First-principles data

crystal & space group & system & theory & remark & result \\
\hline
Al$_2$(CN$_2$)$_3$ & R-3c & Si$_{N}$ & r²SCAN with HSE06 band edges & further charges may be stable & number of unpaired spins in charge state +3 0.00; number of unpaired spins in charge state +1 0.00; number of unpaired spins in charge state 0 1; number of unpaired spins in charge state -1 0.00 \\
BiBO$_3$ & P2$_1$/c & Pb$_{Bi}$ & r²SCAN with HSE06 band edges & - & number of unpaired spins in charge state +1 0.00; number of unpaired spins in charge state 0 1; number of unpaired spins in charge state -1 0.00 \\
lanthanum copper tin selenide La3CuSnSe7 & P6_3 & vacant Sn site & r²SCAN+rVV10 with HSE06 band edges & further charges may be stable & number of unpaired spins in charge state +1 1; number of unpaired spins in charge state 0 0.00; number of unpaired spins in charge state -2 0.00; number of unpaired spins in charge state -4 0.00 \\
ordered Sr$_{0.5}$Ca$_{1.5}$Ge & Pmc2$_1$ & V$_{Ge}$, position 2a, x/a = 0, y/b = 0.36, z/c = 0.76 & r²SCAN with HSE06 band edges & further charges may be stable & number of unpaired spins in charge state +2 0.00; number of unpaired spins in charge state +1 1; number of unpaired spins in charge state 0 2 \\